Simulation summary

formula  symmetry  functional  formation energy per atom [eV per atom]  expt.
Ba3 F10 Th1  Cmcm, No. 63  r2SCAN meta-GGA  -4.30  -
ZrNiP2  P4/nmm  r2SCAN meta-GGA  -1.03  -
CuSO4·H2O  P-1  r2SCAN meta-GGA  -1.19  formation enthalpy = -1085.8 kJ/mol for CuSO4(H2O), or -1.2504 eV/atom
calcium molybdenum oxide  I4₁/amd, No. 141  r2SCAN meta-GGA  -2.71  CaMoO4 (I41/a): formation enthalpy = -1544.6 kJ/mol (298 K)
B2 Ba1 O13 S3  Pnma, No. 62  r2SCAN meta-GGA  -1.99  -
Ba1 P2 Sr1 Zn1  Cmc2₁, No. 36  r2SCAN+rVV10  -1.12  -
SrU2S5  P21/c  r2SCAN meta-GGA  -2.02  -
Ba1 Cu1 La1 S1 Te2  Cmcm, No. 63  r2SCAN+rVV10  -1.67  -
B2 O6 Sr1 Zr1  R-3, No. 148  r2SCAN meta-GGA  -3.17  -
In2Te2S  Imm2  r2SCAN+rVV10  -0.49  -
Ca1 O8 V4  Cm, No. 8  r2SCAN+U  -2.60  -
Hf1 O8 Sr1 V2  C2/m, No. 12  r2SCAN meta-GGA  -3.08  -
Bi1 Cl4 Ga1 Te1  I-4, No. 82  r2SCAN+rVV10  -1.11  -
CuCr4GeS8  F-43m  r2SCAN meta-GGA  -0.87  -
Al2 C2 Ca1  P-3m1, No. 164  r2SCAN meta-GGA  -0.36  -
B3 K1 O6 Zn1  P-1, No. 2  r2SCAN meta-GGA  -2.42  -
Be1 Se2 Zn1  P-4m2, No. 115  r2SCAN meta-GGA  -0.87  -
tetragonal tin monophosphide  -  r2SCAN meta-GGA  -0.01  -
Cr1 O9 Sn2 Sr3  C2/m, No. 12  r2SCAN+U  -2.55  -
F6 K1 Li1 Ti1  P312, No. 149  r2SCAN meta-GGA  -3.51  -
strontium chloride hydroxide  P6₃mc, No. 186  r2SCAN meta-GGA  -2.35  -
Ga4 O8 V1  C2/m, No. 12  r2SCAN+U  -2.24  -
Cu1 Rb2 Se4 Ta1  Fddd, No. 70  r2SCAN+rVV10  -1.11  -
ordered Cu₃Ta₀.₅Nb₀.₅Se₄  F-43m, No. 216  r2SCAN meta-GGA  -0.60  -